Computed values

Hf<sub>2</sub>ZrTiO<sub>8</sub> in C2/m, No. 12, +1.5% biaxial strain parallel to (001) by DD-r²SCANH → calculated min. direct gap 4.529 eV
ZnTiO<sub>3</sub> in R-3, No. 148 by GW (G0W0@r²SCAN) → calculated E<sub>g</sub> 4.23 eV; vs lab value: ZnTiO3 (rhombohedral, R-3): optical gap = 3.28 eV (direct Tauc plot, phase assigned within multiphase powder, diffuse reflectance Tauc plot)